Relaxed structures from a DFT study of these cases:
- an As vacancy with added 2 H near the interface of Al2O3 on As-terminated In0.5Ga0.5As(001)
- an As vacancy near the interface of Al2O3 on As-terminated In0.5Ga0.5As(001)

They can include metastable forms and reference structures, such as a clean host or a free molecule. Learned potentials proposed many of the starting structures, and made any amorphous part.

A periodic cell (Al58As55Ga24H6In24O81, charge +3), relaxed in r2SCAN:
248
Lattice="11.849 0 0 0 11.7451 0 -0.5169 -0.4714 31.2563" pbc="T T T"
As 7.947 2.138 0.187
As 4.146 4.761 0.237
As 0.845 0.711 0.273
As 8.096 7.823 0.275
H 5.263 5.785 0.375
As 10.674 4.96 0.493
As 0.712 6.618 0.618
As 9.603 9.775 0.631
As 3.431 9.365 0.651
In 11.807 2.812 1.569
In 5.77 8.796 1.577
Ga 2.626 11.492 1.627
In 5.736 2.965 1.7
Ga 8.534 0.07 1.76
Ga 8.991 6.024 1.912
Ga 2.658 5.777 1.967
In 11.672 8.714 1.955
As 4.098 1.342 3.016
As 10.087 1.458 3.12
As 7.391 4.464 3.123
As 4.212 7.254 3.223
As 7.261 10.234 3.215
As 1.432 4.154 3.312
As 1.411 10.194 3.363
As 10.124 7.365 3.559
In 5.664 -0.024 4.646
Ga 8.697 2.889 4.594
In 11.595 -0.045 4.687
Ga 2.858 2.766 4.69
In 5.737 5.768 4.715
Ga 2.827 8.687 4.712
In 11.731 5.698 4.774
Ga 8.647 8.826 4.802
As 7.338 1.411 6.091
As 1.435 1.353 6.159
As 4.182 4.248 6.172
As 10.041 4.286 6.169
As 1.47 7.224 6.183
As 7.301 7.28 6.188
As 4.155 10.202 6.164
As 10.059 10.251 6.218
Ga 2.785 -0.114 7.626
Ga 8.696 -0.024 7.611
In 5.782 2.822 7.644
In 11.687 2.842 7.616
Ga 2.815 5.74 7.605
Ga 8.7 5.807 7.605
In 11.69 8.716 7.606
In 5.738 8.751 7.666
As 4.169 1.345 9.103
As 10.078 1.392 9.097
As 1.436 4.317 9.092
As 7.349 4.339 9.094
As 4.155 7.207 9.081
As 10.078 7.259 9.082
As 1.44 10.169 9.105
As 7.38 10.225 9.092
In -0.148 -0.074 10.536
Ga 2.795 2.826 10.521
Ga 8.727 2.884 10.522
In 11.668 5.784 10.538
Ga 2.802 8.658 10.525
Ga 8.743 8.754 10.545
In 5.806 -0.08 10.573
In 5.731 5.767 10.576
As 1.425 1.416 12.017
As 7.377 1.461 12.039
As 4.15 4.254 12.049
As 10.099 4.286 12.024
As 1.4 7.242 12.031
As 7.358 7.255 12
As 4.253 10.076 11.953
As 10.13 10.216 12.039
Ga 2.891 -0.139 13.245
Ga 8.821 0.043 13.432
Ga 2.693 5.676 13.431
Ga 8.711 5.769 13.403
In -0.143 8.742 13.532
In 5.76 2.845 13.582
In -0.174 2.868 13.555
In 5.818 8.677 13.552
As 1.586 10.287 14.813
As 4.116 1.229 14.863
As 4.087 7.092 14.867
As 10.026 7.205 14.899
As 7.517 10.302 14.855
As 7.419 4.357 15.034
As 10.184 1.359 15.124
As 1.411 4.286 15.104
Ga 2.939 8.784 16.199
In 5.753 -0.207 16.307
Ga 2.361 2.25 16.331
Ga 9.015 8.965 16.295
In 5.7 5.758 16.426
In 0.306 0.117 16.5
Ga 8.759 2.868 16.48
In -0.26 5.826 16.454
As 0.876 8.02 17.469
As 6.726 8.007 17.468
As 4.351 3.495 17.552
As 4.755 9.511 17.78
As 7.344 1.413 17.932
As 10.943 9.696 17.878
H 8.359 0.288 17.97
As 10.038 4.488 18.218
H 1.244 7.755 18.919
H 4.443 11.451 18.942
Al 3.036 4.031 19.396
Al 4.786 2.035 19.499
O 4.696 0.219 19.753
Al -0.147 3.749 19.839
O 1.427 4.64 19.827
O 6.866 5.87 19.798
O 9.66 11.37 19.822
O 0.194 1.933 19.856
Al 8.638 5.654 19.882
Al 6.933 7.799 19.86
O 3.077 2.349 20.166
O 6.978 9.558 20.21
Al 10.587 0.94 20.339
O 8.785 7.421 20.346
Al 7.558 1.735 20.544
O 9.341 2.17 20.619
O 3.799 5.225 20.552
Al 8.36 10.606 20.598
Al 5.716 10.742 20.642
O 5.987 2.65 20.679
Al 1.671 1.471 20.768
Al 5.469 5.747 20.862
O 7.121 0.083 21.044
O 1.624 -0.311 21.097
Al 2.114 5.892 21.06
O 5.466 7.514 21.106
H 2.452 10.935 21.054
O 2.582 7.603 21.396
O 8.779 4.867 21.502
O 11.209 3.843 21.615
O 0.328 6.469 21.559
Al 9.778 8.151 21.641
O 11.421 8.957 21.773
O 4.615 10.122 21.948
O 11.263 0.499 21.972
Al 9.406 3.283 22.017
Al 4.133 8.31 21.996
O 9.022 9.74 21.983
O 6.252 5.038 22.331
Al 1.003 7.984 22.322
Al 0.366 10.561 22.331
O 1.45 2.23 22.376
O 7.75 2.416 22.437
Al 6.024 3.234 22.418
O 1.939 4.86 22.568
Al 0.148 5.101 22.62
O 4.321 2.85 22.8
Al 7.929 5.722 22.828
Al 2.689 3.348 22.978
O 9.092 7.122 22.998
O 1.725 9.562 23.004
Al -0.18 1.863 23.057
Al 9.51 10.386 23.524
O 10.2 2.777 23.613
Al 4.702 10.988 23.614
O 5.853 0.723 23.687
O 4.003 7.733 23.685
O 11.184 10.649 23.895
O 8.392 -0.105 24.022
Al 7.448 1.453 23.988
O 1.086 7.4 24.026
O 3.498 0.538 24.208
O 8.4 4.693 24.235
O 6.275 3.094 24.288
O 11.423 5.127 24.314
Al 4.648 1.921 24.415
O 6.929 6.666 24.423
O 5.994 9.964 24.367
Al 2.402 8.673 24.548
O 0.432 1.328 24.617
Al 8.614 7.49 24.721
O 8.771 9.243 24.67
O 2.748 3.286 24.767
Al 5.159 7.033 24.812
O 3.657 9.964 24.838
Al 9.989 4.155 24.879
Al 6.655 4.723 25.013
Al 7.515 10.418 25.038
O 4.883 5.308 25.18
Al -0.096 -0.217 25.305
Al 0.64 6.272 25.323
Al 1.49 2.314 25.638
Al 2.99 -0.31 25.75
O 7.839 1.599 25.792
Al 3.402 4.585 25.894
O 1.313 10.716 25.893
O 2.228 5.828 25.965
O 9.504 6.859 26.01
Al 5.178 9.743 26.013
O 4.847 2.104 26.213
O 5.166 7.985 26.295
O 2.126 8.397 26.293
O 10.458 0.257 26.415
O 2.441 1.189 26.543
O 0.639 3.434 26.548
O 9.756 3.439 26.454
O 6.947 10.116 26.637
Al 9.413 1.688 26.666
Al 6.498 2.416 26.685
O 6.799 4.185 26.676
O 0.141 6.817 26.916
O 4.391 11.078 26.882
O 11.044 9.312 27.216
Al 10.386 7.618 27.348
Al 1.046 9.535 27.329
O 3.345 3.838 27.519
Al 1.973 6.947 27.527
Al 3.446 2.043 27.723
Al 10.626 10.912 27.923
Al 5.085 7.58 28.064
Al 0.968 3.617 28.231
O 3.714 6.488 28.222
O 6.844 2.002 28.328
Al 9.607 3.717 28.349
Al 6.69 4.893 28.305
O 8.508 8.403 28.263
Al 7.678 9.943 28.252
O 9.314 1.94 28.417
O 6.516 6.626 28.438
O 0.456 11.135 28.362
O 8.994 11.14 28.529
O 1.699 8.459 28.653
Al 4.733 11.177 28.67
O 1.839 2.137 28.819
O 8.38 4.923 28.782
O 1.541 5.311 28.777
O 4.627 9.138 28.755
O 4.477 1.303 28.947
O 11.222 4.083 28.871
O 10.284 6.752 28.93
Al 3.526 4.894 29.038
O 6.538 11.103 29.028
O 5.369 4.088 29.14
Al 7.917 0.781 29.172
Al 8.403 6.85 29.172
O 2.952 11.037 29.207
Al 1.513 0.42 29.434
Al -0.224 5.716 29.546
Al 2.986 9.274 29.597
Al 5.696 2.374 29.687
H 9.547 9.495 30.462

A periodic cell (Al58As55Ga24H6In24O81, charge +3), relaxed in r2SCAN:
248
Lattice="11.849 0 0 0 11.7451 0 -0.5169 -0.4714 31.2563" pbc="T T T"
As 7.974 2.133 0.192
As 4.157 4.75 0.226
As 0.846 0.703 0.263
As 8.097 7.818 0.26
H 5.278 5.769 0.374
As 10.681 4.943 0.47
As 0.721 6.603 0.606
As 3.424 9.35 0.643
As 9.61 9.765 0.625
In 11.809 2.8 1.566
In 5.765 8.787 1.576
Ga 2.623 11.478 1.623
In 5.744 2.945 1.709
Ga 8.545 0.058 1.766
Ga 8.996 6.009 1.89
Ga 2.664 5.762 1.961
In 11.677 8.697 1.951
As 4.098 1.324 3.012
As 10.096 1.445 3.122
As 7.4 4.453 3.116
As 4.216 7.239 3.219
As 7.265 10.221 3.209
As 1.436 4.141 3.305
As 1.412 10.18 3.361
As 10.125 7.343 3.546
In 5.666 -0.041 4.648
Ga 8.703 2.876 4.597
In 11.6 -0.06 4.693
Ga 2.859 2.752 4.689
In 5.742 5.753 4.713
Ga 2.829 8.673 4.712
In 11.735 5.683 4.772
Ga 8.651 8.807 4.797
As 7.339 1.397 6.089
As 1.438 1.34 6.16
As 4.185 4.234 6.167
As 10.044 4.272 6.169
As 1.471 7.211 6.181
As 7.304 7.265 6.185
As 4.156 10.186 6.164
As 10.059 10.233 6.215
Ga 8.696 -0.041 7.611
In 5.782 2.808 7.646
In 11.688 2.828 7.621
Ga 2.817 5.725 7.606
Ga 8.701 5.792 7.608
In 11.691 8.702 7.61
Ga 2.786 11.617 7.63
In 5.74 8.733 7.669
As 4.17 1.331 9.104
As 10.076 1.375 9.096
As 1.439 4.303 9.093
As 7.347 4.326 9.094
As 4.155 7.191 9.082
As 10.078 7.245 9.084
As 1.438 10.156 9.107
As 7.381 10.209 9.093
In -0.153 -0.09 10.543
Ga 2.796 2.811 10.527
Ga 8.724 2.868 10.522
In 11.67 5.771 10.541
Ga 2.801 8.644 10.53
In 5.803 -0.099 10.578
In 5.729 5.751 10.583
Ga 8.743 8.739 10.553
As 1.425 1.398 12.02
As 7.373 1.444 12.038
As 10.097 4.272 12.019
As 1.399 7.231 12.035
As 7.352 7.245 12.003
As 4.25 10.06 11.959
As 10.127 10.201 12.049
As 4.148 4.239 12.058
Ga 2.886 -0.158 13.258
Ga 8.805 0.024 13.441
Ga 2.693 5.67 13.441
Ga 8.711 5.758 13.399
In -0.138 8.733 13.545
In 5.754 2.817 13.588
In -0.174 2.856 13.55
In 5.817 8.667 13.568
As 1.6 10.26 14.836
As 4.108 1.209 14.877
As 4.082 7.085 14.882
As 10.016 7.2 14.895
As 7.491 10.306 14.875
As 7.417 4.339 15.021
As 10.189 1.341 15.116
As 1.403 4.276 15.102
Ga 2.35 2.239 16.336
Ga 2.973 8.785 16.255
Ga 8.983 8.944 16.3
In 5.705 5.74 16.418
In -0.26 5.83 16.444
In 5.692 11.492 16.358
In 0.305 0.097 16.504
Ga 8.773 2.864 16.457
As 0.872 8.015 17.477
As 6.723 7.98 17.455
As 4.338 3.48 17.55
H 8.342 0.254 17.932
As 7.344 1.394 17.881
As 4.78 9.503 17.859
As 10.927 9.683 17.883
As 10.027 4.493 18.211
H 1.211 7.723 18.931
Al 4.811 1.924 19.432
Al 3.052 4.038 19.4
O 0.175 1.949 19.85
Al -0.158 3.765 19.828
O 1.427 4.639 19.837
O 6.854 5.875 19.785
Al 6.921 7.825 19.846
O 9.646 11.366 19.84
O 4.643 0.284 19.888
Al 8.619 5.656 19.87
O 3.093 2.387 20.232
O 6.953 9.58 20.194
Al 10.567 0.946 20.339
O 8.774 7.418 20.345
Al 7.542 1.696 20.41
Al 5.638 10.797 20.538
O 9.302 2.164 20.632
O 6.028 2.682 20.647
O 3.783 5.236 20.567
Al 8.329 10.607 20.613
Al 1.656 1.476 20.74
Al 5.458 5.764 20.84
H 2.45 10.978 20.916
Al 2.092 5.914 21.044
O 1.617 -0.295 21.071
O 7.132 0.1 21.053
O 5.456 7.521 21.093
O 2.569 7.615 21.391
O 8.757 4.864 21.498
O 0.299 6.497 21.536
O 11.192 3.853 21.609
Al 9.781 8.148 21.621
H 3.994 2.395 21.663
O 11.415 8.981 21.768
O 4.624 10.112 21.946
O 11.271 0.522 21.968
Al 9.38 3.28 22.02
Al 4.131 8.336 21.972
O 9.007 9.721 21.986
O 6.235 5.059 22.314
Al 0.996 8.006 22.311
Al 0.38 10.581 22.31
O 1.448 2.254 22.37
Al 6.096 3.255 22.378
O 7.759 2.456 22.539
O 4.231 2.842 22.518
O 1.894 4.913 22.595
Al 0.091 5.141 22.603
Al 7.91 5.734 22.813
Al 2.612 3.412 22.997
O 9.112 7.103 22.992
O 1.725 9.579 22.998
Al -0.188 1.885 23.052
Al 9.534 10.349 23.516
O 10.202 2.795 23.618
Al 4.709 10.987 23.574
O 5.844 0.759 23.691
O 3.991 7.756 23.671
O 11.198 10.665 23.883
O 8.413 -0.148 24.038
Al 7.481 1.37 23.952
O 1.068 7.42 24.014
O 3.506 0.561 24.202
O 6.009 3.195 24.222
O 8.339 4.685 24.234
O 11.383 5.158 24.301
O 6.922 6.694 24.4
O 6.006 9.985 24.365
Al 4.657 1.907 24.515
Al 2.409 8.684 24.526
O 0.461 1.345 24.603
O 2.905 3.255 24.74
Al 8.628 7.462 24.712
O 8.803 9.211 24.674
Al 5.163 7.091 24.798
O 3.666 9.983 24.825
Al 9.951 4.182 24.867
Al 6.59 4.743 24.994
Al 7.54 10.367 25.039
O 4.865 5.389 25.214
Al -0.084 -0.201 25.289
Al 0.616 6.294 25.308
Al 1.546 2.305 25.616
Al 3.001 -0.315 25.747
O 7.838 1.666 25.732
Al 3.415 4.63 25.916
O 2.203 5.827 25.937
O 1.321 10.732 25.886
O 9.509 6.829 26.008
Al 5.189 9.772 26.007
O 4.889 2.05 26.282
O 5.176 8.021 26.291
O 2.132 8.405 26.273
O 10.461 0.272 26.392
O 9.778 3.455 26.443
O 2.478 1.195 26.539
O 0.719 3.464 26.495
Al 9.423 1.708 26.634
O 6.965 10.121 26.639
Al 6.526 2.417 26.717
O 6.781 4.185 26.651
O 0.14 6.836 26.909
O 4.394 11.08 26.891
O 11.046 9.323 27.2
Al 10.376 7.627 27.346
Al 1.049 9.54 27.313
O 3.368 3.838 27.513
Al 1.97 6.956 27.51
Al 3.472 2.039 27.743
Al 10.636 10.925 27.906
Al 5.089 7.593 28.051
Al 0.996 3.628 28.197
O 3.723 6.487 28.186
O 8.534 8.396 28.24
O 6.873 2.003 28.349
Al 9.621 3.719 28.341
Al 6.695 4.904 28.283
Al 7.697 9.938 28.253
O 0.465 11.147 28.345
O 9.329 1.94 28.387
O 6.521 6.636 28.418
O 9.009 11.138 28.525
O 1.706 8.466 28.636
Al 4.744 11.174 28.683
O 1.85 2.141 28.802
O 11.246 4.083 28.831
O 8.385 4.923 28.755
O 1.556 5.32 28.756
O 4.63 9.14 28.764
O 10.293 6.747 28.925
O 4.497 1.302 28.976
Al 3.542 4.904 29.034
O 6.554 11.096 29.029
O 5.387 4.091 29.131
Al 7.94 0.774 29.183
Al 8.416 6.846 29.165
O 2.958 11.043 29.206
Al 1.517 0.424 29.431
Al -0.212 5.711 29.533
Al 2.985 9.278 29.595
Al 5.716 2.382 29.708
H 9.557 9.491 30.457

A periodic cell (Al58As55Ga24H6In24O81, charge +3), relaxed in r2SCAN:
248
Lattice="11.849 0 0 0 11.7451 0 -0.5169 -0.4714 31.2563" pbc="T T T"
As 0.848 0.691 0.238
As 8.003 2.12 0.202
As 4.161 4.739 0.239
As 8.102 7.811 0.259
H 5.274 5.76 0.423
As 10.631 4.886 0.473
As 0.671 6.544 0.613
As 3.411 9.333 0.645
As 9.606 9.756 0.635
In 11.787 2.764 1.568
In 5.751 8.769 1.577
Ga 2.606 11.46 1.619
In 5.735 2.923 1.701
Ga 8.536 0.039 1.77
Ga 8.978 5.982 1.897
In 11.666 8.663 1.945
Ga 2.638 5.733 1.956
As 4.079 1.306 3.008
As 10.08 1.417 3.135
As 7.376 4.431 3.123
As 4.187 7.216 3.215
As 7.246 10.202 3.211
As 1.412 4.113 3.306
As 1.388 10.159 3.355
As 10.104 7.325 3.548
In 5.637 -0.066 4.641
Ga 8.679 2.854 4.595
Ga 2.834 2.728 4.688
In 5.708 5.726 4.71
Ga 2.802 8.651 4.706
In 11.574 11.651 4.699
In 11.708 5.657 4.767
Ga 8.624 8.783 4.796
As 7.308 1.374 6.083
As 1.409 1.316 6.16
As 4.152 4.212 6.172
As 10.016 4.252 6.168
As 1.44 7.189 6.175
As 7.271 7.241 6.183
As 4.126 10.164 6.162
As 10.025 10.207 6.221
Ga 8.655 -0.064 7.607
In 5.749 2.779 7.639
In 11.655 2.804 7.618
Ga 2.781 5.706 7.602
Ga 8.668 5.768 7.603
In 11.657 8.672 7.605
Ga 2.752 11.592 7.627
In 5.705 8.708 7.664
As 4.134 1.307 9.101
As 10.032 1.356 9.09
As 1.401 4.284 9.091
As 7.311 4.299 9.087
As 4.114 7.173 9.082
As 10.042 7.22 9.083
As 1.401 10.13 9.102
As 7.338 10.189 9.093
In 11.65 -0.116 10.524
Ga 2.758 2.789 10.517
Ga 8.679 2.843 10.521
In 11.632 5.749 10.542
Ga 2.758 8.623 10.531
Ga 8.701 8.716 10.542
In 5.752 -0.128 10.581
In 5.688 5.721 10.567
As 1.377 1.375 11.998
As 7.318 1.42 12.04
As 10.058 4.243 12.014
As 1.357 7.212 12.043
As 7.304 7.22 11.982
As 4.19 10.044 11.974
As 10.085 10.179 12.034
As 4.108 4.216 12.052
Ga 2.81 -0.172 13.262
Ga 8.749 -0.016 13.425
Ga 2.664 5.65 13.436
Ga 8.67 5.74 13.371
In -0.211 2.82 13.537
In -0.18 8.727 13.543
In 5.696 2.792 13.594
In 5.764 8.628 13.553
As 4.024 1.186 14.889
As 4.032 7.065 14.895
As 9.963 7.19 14.862
As 1.541 10.259 14.87
As 7.432 10.262 14.851
As 7.372 4.331 14.997
As 10.147 1.302 15.087
As 1.351 4.26 15.091
Ga 2.931 8.771 16.279
Ga 8.906 8.896 16.293
In 5.616 11.43 16.323
Ga 2.342 2.302 16.369
Ga 8.725 2.832 16.398
In 5.684 5.736 16.418
In 11.55 5.847 16.407
In 0.182 0.028 16.551
As 6.693 7.948 17.483
As 0.819 8 17.483
As 4.344 3.453 17.572
As 7.26 1.344 17.745
H 8.302 0.243 17.854
As 4.752 9.47 17.878
As 10.832 9.622 17.896
As 10.015 4.53 18.163
H 0.404 1.769 18.729
H 1.131 7.681 18.935
Al 3.073 4.003 19.431
Al 4.742 1.905 19.475
O 0.167 2.01 19.685
Al -0.158 3.994 19.808
O 1.482 4.695 19.802
O 6.888 5.831 19.807
O 9.663 11.404 19.813
O 4.669 0.263 19.89
Al 8.647 5.593 19.924
Al 6.958 7.79 19.876
Al 7.47 1.695 20.205
O 3.025 2.332 20.235
O 6.989 9.559 20.186
Al 10.392 1.084 20.318
O 9.121 2.349 20.32
O 8.8 7.373 20.369
Al 5.667 10.781 20.539
O 3.84 5.161 20.612
Al 8.358 10.612 20.579
O 6.013 2.665 20.66
Al 1.631 1.393 20.835
Al 5.505 5.728 20.879
O 7.16 0.117 20.971
Al 2.165 5.872 21.08
O 5.496 7.491 21.107
O 1.007 -0.155 21.153
O 2.646 7.559 21.401
O 8.836 4.779 21.527
O 0.379 6.447 21.549
O 11.259 3.887 21.551
Al 9.805 8.119 21.641
H 4.125 2.162 21.831
O 11.461 8.871 21.862
O 9.07 9.73 21.942
O 10.579 1.305 22.03
Al 9.478 3.09 21.988
Al 4.18 8.339 21.985
O 4.724 10.095 21.971
O 6.303 5.03 22.341
Al 1.085 7.918 22.34
Al 0.528 10.407 22.293
O 1.424 2.271 22.391
Al 6.202 3.219 22.401
O 7.854 2.43 22.596
O 4.287 2.757 22.587
O 1.942 4.877 22.619
Al 0.121 5.121 22.643
Al 7.999 5.667 22.81
Al 2.653 3.37 23.007
O 9.147 7.074 22.992
O 1.862 9.498 22.977
Al -0.218 2.065 23.149
Al 9.604 10.393 23.455
Al 4.786 10.981 23.582
O 5.918 0.754 23.711
O 10.283 3.081 23.737
O 4.052 7.763 23.692
O 11.273 10.864 23.693
Al 7.559 1.36 23.985
O 1.179 7.414 24.048
O 8.475 -0.159 24.058
O 3.57 0.566 24.204
O 6.065 3.204 24.247
O 8.339 4.766 24.322
O -0.399 5.273 24.346
O 6.951 6.77 24.445
O 6.083 9.974 24.377
Al 4.727 1.908 24.52
Al 2.515 8.664 24.535
O 0.494 1.433 24.631
O 8.93 9.211 24.634
Al 8.669 7.454 24.705
O 2.941 3.273 24.76
Al 5.222 7.121 24.831
O 3.739 9.995 24.834
Al 9.975 4.373 24.969
Al 6.62 4.772 25.017
Al 7.633 10.33 25.034
Al -0.029 -0.142 25.22
O 4.906 5.413 25.225
Al 0.696 6.328 25.347
Al 3.052 -0.306 25.74
O 7.915 1.695 25.75
Al 1.596 2.342 25.659
O 1.349 10.746 25.823
Al 3.468 4.642 25.929
O 2.273 5.854 25.99
O 9.579 6.804 25.991
Al 5.261 9.791 26.017
O 4.948 2.046 26.293
O 5.203 8.048 26.328
O 2.198 8.433 26.285
O 10.519 0.306 26.351
O 2.528 1.199 26.549
O 0.775 3.498 26.544
O 9.819 3.541 26.511
Al 9.507 1.777 26.629
O 7.048 10.108 26.634
Al 6.587 2.436 26.72
O 6.799 4.206 26.677
O 0.201 6.868 26.944
O 4.447 11.086 26.903
O 11.09 9.342 27.174
Al 10.415 7.643 27.348
Al 1.093 9.559 27.289
O 3.441 3.849 27.528
Al 2.04 6.986 27.538
Al 3.539 2.044 27.744
Al 10.698 10.958 27.862
Al 5.139 7.62 28.085
Al 1.05 3.639 28.242
O 3.778 6.512 28.235
O 8.606 8.395 28.225
Al 7.775 9.947 28.249
Al 6.737 4.921 28.305
O 0.53 11.168 28.307
O 9.405 1.949 28.396
O 6.94 2.03 28.357
Al 9.675 3.741 28.394
O 6.572 6.657 28.431
O 9.082 11.149 28.514
O 1.748 8.5 28.638
Al 4.803 11.181 28.693
O 1.914 2.152 28.818
O 8.425 4.943 28.783
O 1.617 5.339 28.78
O 4.68 9.166 28.805
O 11.306 4.101 28.886
O 10.342 6.755 28.927
O 4.563 1.31 28.98
O 6.624 11.105 29.014
Al 3.603 4.913 29.052
Al 8.011 0.788 29.171
O 5.439 4.109 29.172
Al 8.464 6.853 29.172
O 3.012 11.067 29.228
Al 1.564 0.435 29.426
Al -0.135 5.751 29.511
Al 3.021 9.304 29.608
Al 5.778 2.389 29.711
H 9.544 9.502 30.468

A periodic cell (Al58As55Ga24H6In24O81, charge +2, net moment 1 μB), relaxed in r2SCAN:
248
Lattice="11.849 0 0 0 11.7451 0 -0.5169 -0.4714 31.2563" pbc="T T T"
As 7.952 2.091 0.174
As 4.164 4.761 0.238
As 0.882 0.717 0.262
As 8.124 7.831 0.268
H 5.276 5.79 0.371
As 10.689 4.958 0.494
As 0.727 6.613 0.598
As 9.629 9.782 0.626
As 3.454 9.378 0.655
In -0.018 2.813 1.567
In 5.798 8.8 1.57
Ga 2.657 11.508 1.627
In 5.763 2.982 1.692
Ga 8.551 0.069 1.76
Ga 9.02 6.038 1.913
In 11.708 8.722 1.936
Ga 2.677 5.783 1.96
As 4.13 1.36 3.024
As 10.109 1.461 3.123
As 7.42 4.475 3.126
As 4.233 7.264 3.224
As 7.282 10.239 3.224
As 1.452 4.165 3.317
As 1.436 10.207 3.363
As 10.157 7.385 3.558
Ga 8.729 2.905 4.601
In 5.694 -0.008 4.656
In 11.626 -0.03 4.695
Ga 2.887 2.786 4.697
In 5.766 5.784 4.719
Ga 2.855 8.705 4.718
In 11.759 5.718 4.781
Ga 8.68 8.843 4.809
As 7.366 1.432 6.105
As 1.464 1.374 6.172
As 4.211 4.268 6.185
As 10.07 4.306 6.182
As 1.499 7.244 6.196
As 7.331 7.297 6.199
As 4.183 10.222 6.179
As 10.088 10.271 6.233
Ga 2.816 -0.086 7.647
Ga 8.728 0.002 7.628
In 11.721 2.868 7.635
Ga 2.848 5.764 7.624
Ga 8.731 5.83 7.625
In -0.126 8.741 7.625
In 5.813 2.847 7.663
In 5.774 8.774 7.682
As 4.2 1.376 9.131
As 10.108 1.421 9.119
As 1.468 4.346 9.116
As 7.378 4.366 9.118
As 4.189 7.233 9.101
As 10.11 7.287 9.106
As 1.47 10.198 9.127
As 7.415 10.253 9.114
Ga 2.837 8.688 10.548
In -0.119 -0.044 10.564
In 5.842 -0.05 10.603
Ga 2.828 2.861 10.558
Ga 8.759 2.915 10.554
In -0.145 5.819 10.569
In 5.767 5.799 10.607
Ga 8.783 8.791 10.578
As 1.453 1.446 12.046
As 7.392 7.299 12.027
As 4.29 10.101 11.979
As 7.417 1.486 12.072
As 4.18 4.3 12.089
As 10.128 4.329 12.053
As 1.43 7.289 12.061
As 10.169 10.252 12.083
Ga 2.918 -0.12 13.27
Ga 8.751 5.829 13.44
Ga 8.858 0.076 13.492
Ga 2.726 5.739 13.477
In -0.149 2.903 13.586
In 5.798 2.877 13.61
In 5.863 8.72 13.599
In -0.091 8.793 13.591
As 4.145 1.251 14.866
As 4.122 7.158 14.925
As 1.647 10.323 14.883
As 7.545 10.342 14.916
As 7.453 4.41 15.04
As 10.071 7.262 14.954
As 1.43 4.343 15.12
As 10.226 1.403 15.174
Ga 2.408 2.311 16.324
Ga 3.005 8.842 16.316
In 5.761 -0.159 16.361
Ga 9.023 8.987 16.381
Ga 8.794 2.946 16.504
In 5.722 5.774 16.452
In -0.223 5.874 16.517
In 0.397 0.202 16.559
As 4.367 3.506 17.546
As 6.771 7.999 17.517
As 0.936 8.061 17.536
H 8.347 0.397 17.903
As 7.302 1.493 17.852
As 4.876 9.581 17.896
As 11.036 9.771 17.951
As 10.064 4.548 18.259
H 1.298 7.768 18.981
Al 2.993 4.044 19.338
Al 4.689 2.085 19.571
O 9.556 -0.279 19.687
H 3.594 0.075 19.817
O 0.072 1.898 19.85
O 1.389 4.633 19.782
O 6.899 5.837 19.832
O 4.572 0.314 19.877
Al -0.152 3.705 19.872
Al 6.944 7.757 19.917
Al 8.672 5.666 19.976
O 2.999 2.453 20.202
O 6.972 9.505 20.242
H 0.627 10.732 20.163
Al 10.401 1.045 20.312
Al 7.463 1.768 20.413
O 8.772 7.438 20.44
O 9.176 2.341 20.455
O 3.804 5.173 20.523
Al 8.296 10.631 20.472
Al 5.606 10.676 20.458
Al 1.633 1.234 20.568
O 5.964 2.748 20.637
O 7.026 0.096 20.847
Al 5.47 5.694 20.861
O 0.716 11.247 20.994
Al 2.126 5.747 21.093
O 5.45 7.461 21.098
O 2.593 7.452 21.424
O 8.812 4.865 21.583
O 0.369 6.286 21.599
O 11.234 3.653 21.705
Al 9.686 8.222 21.79
O 11.419 8.723 21.926
O 9.117 9.928 21.885
O 4.623 10.059 21.893
Al 9.311 3.215 22.045
Al 4.118 8.272 21.985
O 10.487 0.815 22.126
O 1.39 1.913 22.273
O 7.696 2.372 22.432
Al 6.007 3.215 22.416
O 6.237 5.017 22.353
Al 1.038 7.756 22.376
Al 0.45 10.205 22.427
O 1.927 4.611 22.532
Al 0.163 4.957 22.678
O 4.333 2.726 22.757
Al 2.653 3.056 22.849
Al 7.9 5.721 22.885
Al -0.295 1.976 22.999
O 9.052 7.101 23.034
O 1.843 9.366 22.999
Al 9.709 11.142 23.015
Al 4.745 10.942 23.54
O 5.858 0.686 23.724
O 10.096 2.868 23.699
O 4.029 7.677 23.69
O 11.274 10.777 23.753
O 8.412 -0.019 23.983
Al 7.413 1.483 24.022
O 1.163 7.271 24.077
O 3.491 0.485 24.165
O 6.237 3.077 24.3
O 8.334 4.688 24.291
O 6.069 9.917 24.269
Al 4.632 1.871 24.41
O 11.435 5.084 24.356
O 6.933 6.666 24.448
O 0.367 1.425 24.582
Al 2.513 8.556 24.554
O 8.912 9.21 24.637
O 2.777 3.198 24.701
Al 5.199 7.024 24.827
Al 8.66 7.52 24.753
O 3.718 9.922 24.804
Al 9.933 4.216 24.928
Al 7.665 10.33 24.866
Al 6.632 4.707 25.034
Al -0.06 -0.168 25.24
O 4.884 5.3 25.19
Al 0.658 6.179 25.372
Al 1.494 2.304 25.613
Al 3.014 -0.362 25.705
O 7.855 1.633 25.805
Al 3.408 4.523 25.843
O 1.312 10.694 25.831
Al 5.288 9.764 25.931
O 2.264 5.786 25.996
O 9.553 6.759 25.997
O 4.851 2.05 26.217
O 5.214 8.007 26.297
O 2.176 8.378 26.297
O 10.495 0.266 26.375
O 2.438 1.147 26.506
O 0.705 3.455 26.546
O 9.776 3.46 26.498
O 7.036 10.164 26.51
Al 9.44 1.699 26.648
Al 6.498 2.396 26.693
O 6.773 4.167 26.698
O 4.423 11.035 26.848
O 0.181 6.782 26.952
O 11.076 9.278 27.199
Al 10.406 7.589 27.324
Al 1.069 9.515 27.297
O 3.388 3.805 27.494
Al 2.02 6.934 27.528
Al 3.471 2.002 27.675
Al 10.657 10.895 27.856
Al 5.112 7.586 28.057
Al 7.726 9.943 28.129
Al 0.999 3.596 28.235
O 3.748 6.481 28.232
O 8.52 8.38 28.196
O 6.864 1.995 28.338
Al 6.699 4.873 28.321
O 0.481 11.118 28.328
O 9.337 1.919 28.412
Al 9.626 3.703 28.362
O 6.532 6.612 28.45
O 9.037 11.119 28.489
O 1.72 8.447 28.646
Al 4.759 11.135 28.63
O 1.863 2.109 28.796
O 8.391 4.907 28.795
O 1.587 5.278 28.79
O 4.65 9.127 28.783
O 4.494 1.268 28.922
O 11.25 4.073 28.877
O 10.293 6.742 28.923
O 6.578 11.076 28.948
Al 3.554 4.868 29.01
Al 7.944 0.749 29.135
Al 8.411 6.845 29.141
O 5.38 4.064 29.162
O 2.971 11.018 29.183
Al 1.535 0.397 29.402
Al -0.19 5.719 29.509
Al 3.002 9.264 29.591
Al 5.701 2.337 29.675
H 9.544 9.521 30.452
